Simulation summary

We ran RPBE ΔSCF on r2SCAN+rVV10 geometries on a Cl atom (bonded to Hf, and to Mo of the surface; one of 3 alike) of intact adsorbed HfCl4 on adsorbate-free Mo(110) (adsorbate coverage of 0.89 per nm²) (remark: its lab check passed, but had no case like this) and found that its Cl 2p3/2 binding energy (referenced to the Fermi level, calibrated to one measured line) is 199.08 eV.
When a Cl atom (bonded to Si of the surface) of reacted SiMe3Cl (split into C3H8Si (on N and Si), H (on N) and Cl (on Si)) on bare β-Si3N4(0001) (coverage 0.67 per nm²) is calculated with r2SCAN ΔSCF on r2SCAN+rVV10 geometries (remark: its lab check passed, but had no case like this; the surface is metastable, as it has a lower form; other products may be lower), the Cl 2p3/2 XPS peak position on a binding-energy scale zeroed at the adsorbate-free surface's vacuum level and calibrated with one measured line is 204.77 eV.
When a Cl atom (in ClF2; bonded to 2 F, and to O of the surface) of reacted ClF3 (split into ClF2HO (with OH from the slab, with no bond to the surface) and F (on Si)) on α-cristobalite SiO₂(101) with 4.9 Q³ silanols/nm² (adsorbate coverage of 0.61 per nm²) is calculated with PBEsol ΔSCF on r2SCAN+rVV10 geometries (remark: its lab check passed, but had no case like this; other products may be lower; less sure, as electrons probably drifted into a level that the hole pulls down), the Cl 2p3/2 XPS peak position on a binding-energy scale zeroed at the adsorbate-free surface's vacuum level and calibrated with one measured line is 210.21 eV.
When a Cl atom (in a molecule with no bond to the surface; bonded to 2 F) of intact adsorbed ClF3 on bare a-InGaZnO₄ surface (adsorbate coverage of 0.86 per nm²) is calculated with PBEsol ΔSCF on r2SCAN+rVV10 geometries (remark: its lab check passed, but had no case like this; one small patch, and a learned potential made the glass; partly dissociated, with a bond stretched by over 18%; at best metastable, as a reacted form is lower; less sure, as electrons probably drifted into a level that the hole pulls down; a charge-transfer final state, so the main line may lie higher), the Cl 2p3/2 XPS peak position on a binding-energy scale zeroed at the adsorbate-free surface's vacuum level and calibrated with one measured line is 209.25 eV.